DFT results

formula  space group  system  theory  remark  result
BZT (barium zinc tantalate)  -  -  WC  doubtful: it includes the strain energy of another functional's geometry  energy of formation -3.07 eV/atom
ZrO2  P42/nmc  +0.5% uniaxial strain along [001]  DFT (PBE)  -  energy relative to the unstrained cell 0.165 meV/atom; uniaxial stress, positive in tension 1.185 GPa